Simulation summary

Crystal	Case	Method	Remark	ΔE‡ from the separately adsorbed reactants [eV]
reaction Ru(CH2CHCHCH2)(PhEt)* + O* → Ru(PhEt)* + CH2CHCHCH2O* on Ru(0001) precovered with 5.0 O per nm²	1.59 nm² cell, PhEt: ethylbenzene	optB88-vdW//rev-vdW-DF2	the same calculation in rev-vdW-DF2 missed its lab check on clean surfaces' barriers; a pose with a barely broken bond is lower; an adsorbed state may be short-lived; the barrier may be far too high, as the path may not begin at the reactant's lowest pose; only an estimate, as no saddle converged	1.86
ALD surface step IrCl(CO)3* + Si* → Ir(CO)3* + SiCl* on Ir(111) with 7.8 nm⁻² of preadsorbed Si	slab cell with a surface area of 1.03 nm²	RPBE//rev-vdW-DF2	a bond is so stretched that an adsorbate may be little more than its pieces; it may split as it lands; the barrier may be far too high, as the path may not begin at the reactant's lowest pose; only an estimate, as no saddle converged	0.88
reaction Rh(acac)(cod)* + O* → Rh(cod)* + CH3C(O)2CHC(CH3)O* on Rh(111) precovered with 7.6 O per nm²	1.57 nm² cell, acac: acetylacetonate, cod: 1,5-cyclooctadiene	rev-vdW-DF2	this method missed its lab check on clean surfaces' barriers; the layer rearranges into a higher form than its reference, and a lower one may exist; the layer has a lower arrangement that the search missed; the barrier may be too high, as the path starts above the reactants' lowest state; the search may have missed a lower arrangement of the layer; the barrier may be too low, as DFT didn't follow the whole path; DFT didn't follow the whole path	1.74